Calculated properties

formula	symmetry	functional	formation enthalpy [eV atom⁻¹]
KInTi2O6	C2/c	r²SCAN	-2.77
Sc2Co3	Immm, orthorhombic	r²SCAN	-0.22
Tl2Np2PuS6	C2/m, monoclinic	r2SCAN+rVV10	-1.58
CsKSnO3	Cmcm, orthorhombic	r²SCAN	-1.77
C16H16CdN6O8	P-1	r2SCAN+rVV10	-0.23
BiMnWO6	Cc, monoclinic	r2SCAN+U	-1.93
Hf2NbTe	P4/mmm, tetragonal	r²SCAN	-0.34
ZrTa2Se6	C2/m, monoclinic	r2SCAN+rVV10	-1.11
K3NaCr2Cl9	P-3m1, trigonal	r2SCAN+U+rVV10	-1.82
Ni3Pd2Pt3	Pmmm, orthorhombic	r²SCAN	-0.04
LaScRh	P4/nmm, tetragonal	r²SCAN	-0.66
CoTa2Se5	Cmcm	r2SCAN+rVV10	-0.79